Computed values

Formula & Space group & System & Method & Remark & Vacuum work function [eV] & measured \\
\hline
1T-TiSe2 & P-3m1 & sheet, 5 layers & PBEsol & - & 5.38 & - \\
fluorite-type CoSi2 & - & (110) facet, 7.5 Å thick & PBE & - & 5.02 & CoSi2 (Fm-3m): work function 4.4 eV \\
cubic Bi3La & No. 221 & (111) facet, 11.6 Å thick & r²SCAN & - & 3.90 & - \\
ZrMoN2 & P-6m2 & (11-20) surface, 4.5 Å film & PBE & - & 3.48 & - \\
cubic NiSi2 & No. 225 & (110) facet, 13.5 Å thick & revPBE & - & 4.51 & NiSi2 (Fm-3m): work function 5.03 eV \\
TaMoN2 & Imm2 & (100) surface, 7.2 Å film & PBEsol & - & 3.95 & - \\
orthorhombic SSeTe4Y4 & No. 44 & (100) facet, 4.4 Å thick & LDA & - & 5.18 & - \\
hexagonal AlTi & No. 187 & (11-20) facet, 5.8 Å thick & PBEsol & - & 3.10 & - \\
orthorhombic CHfN2Ti2 & No. 44 & (010) facet, 4.3 Å thick & LDA & - & 3.13 & - \\
trigonal HfN3VZr & No. 156 & (11-20) facet, 6.3 Å thick & r²SCAN & doubtful & 3.17 & - \\
cubic AlLuNiRe & No. 216 & (110) facet, 6.7 Å thick & PBE & - & 3.76 & - \\
trigonal FeMnNi & No. 156 & (11-20) facet, 4.9 Å thick & PBEsol & doubtful & 4.57 & - \\
eta-AuSn4 & Ccce & (001) surface, 10.0 Å film & PBE & - & 4.29 & - \\
monoclinic ordered Hf0.5Ti0.5 & No. 5 & (100) facet, 14.4 Å thick & LDA & - & 3.32 & - \\
trigonal ordered W0.5Mo0.5N & No. 156 & (11-20) facet, 8.8 Å thick & r²SCAN & - & 4.12 & - \\
orthorhombic ordered Cd0.25Zn0.75S & No. 38 & (010) facet, 9.3 Å thick & PBEsol & - & 4.88 & - \\
Si2Ti & - & slab cut parallel to the (001) plane, approx. thickness 8 Å, Hf instead of the outermost Ti & PBE & - & 3.57 & - \\
Pd & - & (110) facet, 11.0 Å thick & vdW-DF-C09 & - & 4.81 & work function 5.2 eV (single crystal, (110) face, photoemission) \\
trigonal AuPd2Sn2 & No. 156 & (11-20) facet, 4.4 Å thick & WC & - & 4.56 & - \\
tetragonal CHf2N2Ti & No. 139 & (001) facet, 6.9 Å thick & r2SCAN+SOC & - & 2.18 & - \\
hexagonal AsB & No. 194 & 2D sheet, N = 5 layers & rev-vdW-DF2 & doubtful & 5.16 & - \\
orthorhombic O4TiV & No. 65 & (100) facet, 9.8 Å thick & PW91 & - & 5.98 & - \\
trigonal BiInNiZn & No. 156 & (11-20) facet, 8.6 Å thick & PBEsol & - & 4.34 & - \\
orthorhombic Al4Ti & No. 71 & (001) facet, 7.0 Å thick & WC & - & 4.60 & - \\
Ru & - & (0001) facet, 8.6 Å thick & PBE & - & 5.01 & work function 5.52 eV (single crystal, (0001) face, photoemission) \\
hexagonal AsSr & No. 189 & (10-10) facet, 21.4 Å thick & PBE & - & 2.19 & - \\
Cr2MoS6 & C2/m & sheet, 2 layers & PBE+D3(BJ) & - & 5.64 & - \\
monoclinic HTaV & No. 8 & (010) facet, 8.1 Å thick & PBE & - & 3.69 & - \\
cubic PY & No. 225 & (001) facet, 11.2 Å thick & PBEsol & - & 4.06 & - \\
monoclinic PtSe2Te2Ti & No. 6 & 2D sheet, N = 2 layers & r2SCAN+rVV10 & doubtful & 5.17 & - \\
LaSbTe & - & slab cut parallel to the (100) plane, ≈9-Å-thick layer with the outermost Te substituted by P, indices in the ordered crystal's lattice basis & r²SCAN & - & 4.44 & - \\
orthorhombic I2MgO2Sn & No. 25 & 2D sheet, N = 2 layers & PBE+D3 & doubtful & 5.75 & - \\